First-principles data

Formula & Space group & Case & Method & Remark & Result \\
\hline
β-Si3N4 & P63/m & P on Si's site next to interstitial H, net spin 0 μB at charge 0 and 1 μB at charge -1 & HSE06 & it has rearranged away from the named sites; one charge is never the lowest (negative U); from an extrapolated curve; such values missed their lab check & relaxation energy (charge -1, from the geometry of charge 0) 1.73 eV; Huang Rhys factor (charge -1, from the geometry of charge 0) 44 \\
m-HfO2 & - & silver-for-hafnium substitution, N↑ − N↓ equivalent to 1 μB at q = -2 and 0 μB at q = -3 & r2SCAN & such values missed their lab check & relaxation energy (charge -2, from the geometry of charge -3) 0.96 eV; Huang Rhys factor (charge -2, from the geometry of charge -3) 40; effective phonon energy (charge -2, along the -2/-3 configuration coordinate) 18 meV; relaxation energy (charge -3, from the geometry of charge -2) 1.11 eV; Huang Rhys factor (charge -3, from the geometry of charge -2) 47; effective phonon energy (charge -3, along the -2/-3 configuration coordinate) 19 meV \\
wurtzite ZnO & P63mc & vacancy of O, net spin 1 μB at charge +1 and 0 μB at charge 0 & r2SCAN & one charge is never the lowest (negative U); from an extrapolated curve; such values missed their lab check & relaxation energy (charge +1, from the geometry of charge 0) 0.83 eV; Huang Rhys factor (charge +1, from the geometry of charge 0) 54 \\
zinc-blende Si0.5Ge0.5 & - & defect pair of a missing silicon atom and a carbon-for-silicon substitution, alloy with ordered site occupancy, spin-only moment 1 μ_B at charge state -1, 0 μ_B at charge state -2 & HSE06 & the spin is unsure; the same atoms are lower as another defect; a lower electronic state was found; such values missed their lab check & relaxation energy (charge -1, from the geometry of charge -2) 0.12 eV; Huang Rhys factor (charge -1, from the geometry of charge -2) 9.6; effective phonon energy (charge -1, along the -1/-2 configuration coordinate) 13 meV; relaxation energy (charge -2, from the geometry of charge -1) 0.14 eV; Huang Rhys factor (charge -2, from the geometry of charge -1) 10; effective phonon energy (charge -2, along the -1/-2 configuration coordinate) 14 meV \\
corundum (Al2O3) & - & iridium-for-aluminum substitution, N↑ − N↓ equivalent to 1 μB at q = -1 and 2 μB at q = -2 & r2SCAN & one charge is never the lowest (negative U); the spin is unsure; such values missed their lab check & relaxation energy (charge -1, from the geometry of charge -2) 1.80 eV; Huang Rhys factor (charge -1, from the geometry of charge -2) 39; effective phonon energy (charge -1, along the -1/-2 configuration coordinate) 40 meV; effective phonon energy (charge -2, along the -1/-2 configuration coordinate) 34 meV; emission width at 0 K (hole capture at charge -2) 0.67 eV \\
4H-SiC & P63mc & interstitial Ir, net spin 1 μB at charge +2 and 0 μB at charge +1, in a metastable form at charge +1 & HSE06 & one charge is never the lowest (negative U); a lower electronic state was found; such values missed their lab check & relaxation energy (charge +2, from the geometry of charge +1) 0.74 eV; Huang Rhys factor (charge +2, from the geometry of charge +1) 30; effective phonon energy (charge +2, along the +2/+1 configuration coordinate) 22 meV; relaxation energy (charge +1, from the geometry of charge +2) 0.67 eV; Huang Rhys factor (charge +1, from the geometry of charge +2) 24; effective phonon energy (charge +1, along the +2/+1 configuration coordinate) 25 meV \\
wurtzite GaN & P63mc & interstitial W, net spin 0 μB at charge +4 and 1 μB at charge +3, in a metastable form at charge +3 & HISS & such values missed their lab check & relaxation energy (charge +4, from the geometry of charge +3) 0.99 eV; Huang Rhys factor (charge +4, from the geometry of charge +3) 34; effective phonon energy (charge +4, along the +4/+3 configuration coordinate) 26 meV; relaxation energy (charge +3, from the geometry of charge +4) 1.05 eV; Huang Rhys factor (charge +3, from the geometry of charge +4) 36; effective phonon energy (charge +3, along the +4/+3 configuration coordinate) 26 meV \\
cubic Y2O3 & Ia-3, no. 206 & missing oxygen atom, N↑ − N↓ equivalent to 0 μB at q = +2 and 1 μB at q = +1 & HISS & such values missed their lab check & relaxation energy (charge +2, from the geometry of charge +1) 1.08 eV; Huang Rhys factor (charge +2, from the geometry of charge +1) 29; effective phonon energy (charge +2, along the +2/+1 configuration coordinate) 31 meV; relaxation energy (charge +1, from the geometry of charge +2) 1.11 eV; Huang Rhys factor (charge +1, from the geometry of charge +2) 29; effective phonon energy (charge +1, along the +2/+1 configuration coordinate) 33 meV \\
alpha-quartz SiO2 & P3221, no. 154 & osmium-for-silicon substitution, μ_tot(q = -1) = 3 μB, μ_tot(q = -2) = 2 μB, q = -1 in a metastable atomic configuration & DD-r²SCAN & such values missed their lab check & relaxation energy (charge -1, from the geometry of charge -2) 3.59 eV; relaxation energy (charge -2, from the geometry of charge -1) 0.92 eV \\
Si & - & defect pair of an antimony substitutional and a gold substitutional, N↑ − N↓ equivalent to 2 μB at q = 0 and 1 μB at q = -1 & DD-r²SCAN & the spin is unsure; such values missed their lab check & relaxation energy (charge 0, from the geometry of charge -1) 0.16 eV; Huang Rhys factor (charge 0, from the geometry of charge -1) 11; effective phonon energy (charge 0, along the 0/-1 configuration coordinate) 14 meV; relaxation energy (charge -1, from the geometry of charge 0) 0.15 eV; Huang Rhys factor (charge -1, from the geometry of charge 0) 11; effective phonon energy (charge -1, along the 0/-1 configuration coordinate) 13 meV \\
Si2N2O & Cmc21, no. 36 & zinc-for-silicon substitution, N↑ − N↓ equivalent to 1 μB at q = -1 and 0 μB at q = -2 & HSE06 & such values missed their lab check & relaxation energy (charge -1, from the geometry of charge -2) 0.75 eV; Huang Rhys factor (charge -1, from the geometry of charge -2) 12; effective phonon energy (charge -1, along the -1/-2 configuration coordinate) 48 meV; relaxation energy (charge -2, from the geometry of charge -1) 1.01 eV; Huang Rhys factor (charge -2, from the geometry of charge -1) 16; effective phonon energy (charge -2, along the -1/-2 configuration coordinate) 56 meV \\
β-Ga2O3 & C2/m, no. 12 & carbon interstitial defect, μ_tot(q = +1) = 1 μB, μ_tot(q = 0) = 0 μB, q = +1 in a metastable atomic configuration & HISS & one charge is never the lowest (negative U); such values missed their lab check & relaxation energy (charge +1, from the geometry of charge 0) 1.35 eV; Huang Rhys factor (charge +1, from the geometry of charge 0) 31; effective phonon energy (charge +1, along the +1/0 configuration coordinate) 38 meV; relaxation energy (charge 0, from the geometry of charge +1) 1.46 eV; Huang Rhys factor (charge 0, from the geometry of charge +1) 31; effective phonon energy (charge 0, along the +1/0 configuration coordinate) 43 meV \\
bixbyite In2O3 & Ia-3, no. 206 & scandium-for-indium substitution, In sublattice position coordinated by 6 O atoms, mean separation 2.19 Å, total spin magnetization 1 μB (charge state +1), 0 μB (charge state 0) & HSE06 & from an extrapolated curve; such values missed their lab check & relaxation energy (charge +1, from the geometry of charge 0) 0.78 eV; Huang Rhys factor (charge +1, from the geometry of charge 0) 25 \\
ZnGaInO4 & P2/m, no. 10 & phosphorus-for-oxygen substitution, ordered-cation model, O site with local environment Ga×2, Zn×2, mean 2.03 Å, N↑ − N↓ equivalent to 1 μB at q = +2 and 0 μB at q = +1 & DD-r²SCAN & one charge is never the lowest (negative U); such values missed their lab check & relaxation energy (charge +2, from the geometry of charge +1) 0.99 eV; Huang Rhys factor (charge +2, from the geometry of charge +1) 35; effective phonon energy (charge +2, along the +2/+1 configuration coordinate) 24 meV; relaxation energy (charge +1, from the geometry of charge +2) 1.09 eV; Huang Rhys factor (charge +1, from the geometry of charge +2) 36; effective phonon energy (charge +1, along the +2/+1 configuration coordinate) 25 meV \\
monoclinic ZrO2 & - & aluminum-for-zirconium substitution, N↑ − N↓ equivalent to 1 μB at q = 0 and 0 μB at q = -1 & HSE06 & the same atoms are lower as another defect; from an extrapolated curve; such values missed their lab check & relaxation energy (charge 0, from the geometry of charge -1) 1.18 eV; Huang Rhys factor (charge 0, from the geometry of charge -1) 29 \\
diamond-cubic Ge & Fd-3m & Se on Ge's site, net spin 1 μB at charge +1 and 0 μB at charge 0 & HSE06 & such values missed their lab check & relaxation energy (charge +1, from the geometry of charge 0) 0.01 eV; Huang Rhys factor (charge +1, from the geometry of charge 0) 0.57; effective phonon energy (charge +1, along the +1/0 configuration coordinate) 21 meV; relaxation energy (charge 0, from the geometry of charge +1) 0.01 eV; Huang Rhys factor (charge 0, from the geometry of charge +1) 0.54; effective phonon energy (charge 0, along the +1/0 configuration coordinate) 20 meV \\